DFT results

Compound & System & Theory & Remark & Reaction threshold energy from thermochemistry at 0 K [eV] \\
\hline
gas-phase reaction e + WCl$_{3}$Br$_{2}$ → WCl$_{2}$Br$_{2}$ + Cl⁺ + 2e & - & B2GP-PLYP-D3(BJ)//ωB97X-D3(BJ) & not checked against measurements & 15.74 \\
reaction RhCl2(OH)(g) + e⁻ → RhCl(OH)⁺(g) + Cl(g) + 2e⁻ & - & B2GP-PLYP-D3(BJ)//ωB97X-D3(BJ) & not checked against measurements; a ground state's spin is unsure & 12.02 \\
gas-phase ion-pair formation e⁻ + TaMeCl4 → TaMeCl3⁺ + Cl⁻ + e⁻ & - & r2SCAN-D4//ωB97X-D3(BJ) & not checked against measurements & 7.08 \\
gas-phase dissociative electron attachment e⁻ + InBr3(PMe3) → InBr2(PMe3)⁻ + Br & - & PBE0-D3(BJ)//ωB97X-D3(BJ) & not checked against measurements & 0.98 \\
gas-phase dissociative electron attachment e⁻ + GeMe3 → GeMe2 + CH3⁻ & - & CCSD(T)//ωB97X-D3(BJ) & not checked against measurements; a structure keeps a stray imaginary mode & 2.00 \\
electron-impact fragmentation of CFBrI$_{2}$ gas into the cation CFI$_{2}$⁺ and the atomic anion Br⁻ & - & r2SCAN-D4//ωB97X-D3(BJ) & not checked against measurements & 6.66 \\
the gas-phase dissociative ionization e⁻ + W(CO)2(NH3) → W(CO)2 + NH3⁺ + 2 e⁻ & - & PBE0-D3(BJ)//ωB97X-D3(BJ) & not checked against measurements & 11.51 \\
gas-phase dissociative electron attachment e⁻ + InMe(NCO) → In(NCO)⁻ + CH3 & - & CCSD(T)//ωB97X-D3(BJ) & not checked against measurements & -0.06 \\
fragmentation of a free RuCl molecule into the Ru⁻ anion and atomic chlorine upon electron capture & - & PBE0-D3(BJ)//ωB97X-D3(BJ) & not checked against measurements; includes a large, rough spin-orbit shift; an atom's spin-orbit lowering may be too small & 2.92 \\
the gas-phase dissociative ionization e⁻ + SnMe3(OCH2CF3) → SnMe3 + OCH2CF3⁺ (rearranged) + 2 e⁻ & - & ωB97M-V//ωB97X-D3(BJ) & not checked against measurements & 11.55 \\
gas-phase EI fragmentation pathway Ir(NH$_{2}$)$_{2}$ + e⁻ → [Ir(NH$_{2}$)]⁺ + NH$_{2}$ + 2e⁻ & - & B2GP-PLYP-D3(BJ)//ωB97X-D3(BJ) & not checked against measurements & 11.75 \\
gas-phase dissociative electron attachment e⁻ + Rh(hfac)(cod) → Rh(hfac)⁻ + cod & cod: 1,5-cyclooctadiene, hfac: hexafluoroacetylacetonato & ωB97M-V//ωB97X-D3(BJ) & not checked against measurements; spin-contaminated & 2.05 \\
the gas-phase dissociative electron attachment e⁻ + EtSH → CH3CHSH + H⁻ & parent molecule: ethanethiol & ωB97M-V//ωB97X-D3(BJ) & not checked against measurements & 3.19 \\
electron-attachment-induced cleavage of vapor-phase WH$_{2}$F$_{3}$ into neutral WH$_{2}$F$_{2}$ and the atomic fluorine anion & - & ωB97M-V//ωB97X-D3(BJ) & not checked against measurements; a ground state's spin is unsure & 1.37 \\
the gas-phase ion-pair formation e⁻ + HfHF2 → HfHF⁺ + F⁻ + e⁻ & - & B2GP-PLYP-D3(BJ)//ωB97X-D3(BJ) & not checked against measurements & 10.84 \\
the gas-phase dissociative ionization e⁻ + CHFBrI → CFBrI + H⁺ + 2 e⁻ & - & B2GP-PLYP-D3(BJ)//ωB97X-D3(BJ) & this method's mean absolute error is over its lab check's limit & 17.54 \\
gas-phase dissociative ionization e⁻ + Mg(OH)(OEt) → Mg(OH) + OEt⁺ (rearranged) + 2 e⁻ & - & B2GP-PLYP-D3(BJ)//ωB97X-D3(BJ) & not checked against measurements & 10.32 \\
gas-phase dissociative ionization e⁻ + SnMeCl3 → SnMeCl2⁺ + Cl + 2 e⁻ & - & r2SCAN-D4//ωB97X-D3(BJ) & not checked against measurements & 11.58 \\
the gas-phase dissociative ionization e⁻ + Ta(CH2Ph)Cl4 → TaCl4⁺ + CH2Ph + 2 e⁻ & - & PBE0-D3(BJ)//ωB97X-D3(BJ) & not checked against measurements & 9.12 \\
NbO(NH$_{2}$)$_{2}$⁺ + NH$_{2}$⁻ channel in the electron-impact ion-pair dissociation of gas-phase NbO(NH$_{2}$)$_{3}$ & - & PBE0-D3(BJ)//ωB97X-D3(BJ) & not checked against measurements; a structure keeps a stray imaginary mode & 10.38 \\
gas-phase dissociative ionization e⁻ + SiBr(OMe) → Si(OMe)⁺ + Br + 2 e⁻ & - & CCSD(T)//ωB97X-D3(BJ) & not checked against measurements & 10.11 \\
the gas-phase ion-pair formation e⁻ + AlH3(C2H4) → AlH3⁻ + C2H4⁺ + e⁻ & - & B2GP-PLYP-D3(BJ)//ωB97X-D3(BJ) & not checked against measurements & 10.41 \\
gas-phase dissociative ionization e⁻ + SiMe2I → SiMe2⁺ + I + 2 e⁻ & - & ωB97M-V//ωB97X-D3(BJ) & not checked against measurements & 9.90 \\
gas-phase reaction e + TaHCl$_{2}$ → TaHCl + Cl⁺ + 2e & - & ωB97M-V//ωB97X-D3(BJ) & not checked against measurements; a ground state's spin is unsure & 18.29 \\
the gas-phase ion-pair formation e⁻ + HfCl3(OSiH3) → HfCl3⁺ + SiH3O⁻ + e⁻ & - & ωB97M-V//ωB97X-D3(BJ) & not checked against measurements & 10.69 \\
gas-phase dissociative ionization e⁻ + Mo(CO)(CNMe) → Mo(CNMe) + CO⁺ + 2 e⁻ & CNMe: methyl isocyanide & CCSD(T)//ωB97X-D3(BJ) & not checked against measurements; some of this molecule's thresholds have a large triples correction; a ground state's spin is unsure & 15.49 \\
the gas-phase ion-pair formation e⁻ + SrF → Sr⁺ + F⁻ + e⁻ & - & r2SCAN-D4//ωB97X-D3(BJ) & not checked against measurements & 8.01 \\
the gas-phase dissociative electron attachment e⁻ + Ti(NMe2)3 → Ti(NMe2)2 + NMe2⁻ & - & PBE0-D3(BJ)//ωB97X-D3(BJ) & not checked against measurements & 3.04 \\
gas-phase dissociative electron attachment e⁻ + InMe2(vinyl) → InMe(vinyl)⁻ + CH3 & - & B2GP-PLYP-D3(BJ)//ωB97X-D3(BJ) & not checked against measurements & 1.26 \\
gas-phase dissociative ionization e⁻ + AlH2(tBu) → AlH(tBu)⁺ + H + 2 e⁻ & - & r2SCAN-D4//ωB97X-D3(BJ) & not checked against measurements & 9.91 \\
gas-phase dissociative ionization e⁻ + Ge(CH2Ph)Cl3 → GeCl3 + CH2Ph⁺ + 2 e⁻ & - & ωB97M-V//ωB97X-D3(BJ) & not checked against measurements & 10.02 \\
the gas-phase dissociative ionization e⁻ + AlMe(PH3) → Al(PH3) + CH3⁺ + 2 e⁻ & - & r2SCAN-D4//ωB97X-D3(BJ) & not checked against measurements & 12.64 \\